First-principles data

We ran WC on yttrium aluminum gallium oxide (Y2AlGaO6) (R-3) and found that its hole mass (harmonic mean over directions) is 1.096 m_e.
When La1 O6 P1 Pb2 (Fm-3m) is calculated with revPBE, the hole mass (harmonic mean over directions) is 0.479 m_e.
When cesium yttrium mercury selenide (CsYHgSe3) (Cmcm) is calculated with PBEsol, the hole mass (harmonic mean over directions) is 0.396 m_e.
When Cd1 Cl2 I2 Rb2 (I4/mmm) is calculated with PBE+D3(BJ) (remark: doubtful), the hole mass (harmonic mean over directions) is 1.313 m_e.
When Mg1 P2 S6 Sn1 (C2) is calculated with rev-vdW-DF2, the hole mass (harmonic mean over directions) is 0.952 m_e.
When an ultrathin sheet of Mo1 S3 Se1 W1 (Cm) (layer count 2) is calculated with rev-vdW-DF2, the hole mass (harmonic mean over directions) is 1.253 m_e.
When Cu1 Li2 Na1 Se4 Ti1 (P-42m) is calculated with LDA (remark: doubtful), the hole mass (harmonic mean over directions) is 1.036 m_e.
We ran rev-vdW-DF2 on Pb4SSeTe2 (Pmm2) and found that its hole mass (harmonic mean over directions) is 0.110 m_e.
We ran GLLB-SC on B1 Ga1 P2 (P3m1) and found that its hole mass (harmonic mean over directions) is 0.332 m_e.
We ran PBEsol on strontium calcium zinc nitride (SrCaZnN2) (Cmcm) (remark: doubtful) and found that its hole mass (harmonic mean over directions) is 0.788 m_e.
We ran rev-vdW-DF2 on an ultrathin sheet of tin platinum selenide (SnPtSe4) (C2/m) (layer count 2) and found that its hole mass (harmonic mean over directions) is 0.408 m_e.
We ran r2SCAN on cesium magnesium zinc fluoride (Cs2MgZnF6) (Fm-3m) (remark: doubtful) and found that its hole mass (harmonic mean over directions) is 2.820 m_e.
When Sb4 Se1 Te5 (Cm) is calculated with PBE (remark: doubtful: the gap is so narrow that the bands may be inverted), the hole mass (harmonic mean over directions) is 0.249 m_e.
We ran LAK on CaPbMg4S6O24 (P-3) and found that its hole mass (harmonic mean over directions) is 5.293 m_e.
When Ag2 C1 S3 (Cmc2_1) is calculated with PBE (remark: doubtful: the gap is so narrow that the bands may be inverted), the hole mass (harmonic mean over directions) is 0.701 m_e.
We ran r2SCAN on Br1 Cl3 Ti1 (P1) (remark: doubtful) and found that its hole mass (harmonic mean over directions) is 1.895 m_e.